First-principles data

Within PET-OMat-S (machine-learned potential), MgLu3Rh3Cu2 in Amm2 is found to have a volume of 18.2 Å³ per atom.
MnAl6Pb2 in P-62m was studied in HSE (remark: doubtful), where its lowest optical phonon at the zone centre (negative if imaginary) equals 39.78 cm⁻¹.